Calculated properties

2H-copper(I) gallium oxide by GGA-PBE -> length of lattice vector a 3.015 Å, unit-cell parameter c 11.55 Å
daubréelite (iron thiochromite), neutral Cr vacancy defect, 28-atom cell, chemical potentials of the pure elements by GGA-PBEsol -> formation energy E_f 2.37 eV
γ-magnesium silver antimonide(110) slab, 6.9 Å thick film by GGA-PBEsol -> work function φ 4.37 eV
ScGe2SbTe5 (P3m1), neutral Te-on-Sb antisite, 36-atom cell by rev-vdW-DF2 (remark: doubtful) -> net magnetic moment of the simulation cell (spin only) 0.331 μ_B, maximum site-projected spin moment 0.063 μ_B